According to PBE+U, Cr5MgBa4O15 (P2/m) has a heat of formation of -2.42 eV per atom.

According to rVV10, C12H9NOS2 (P21/c) (at 2 GPa) (remark: doubtful: the cell isn't fully relaxed) has a conduction-band effective mass of 3.54 m_e.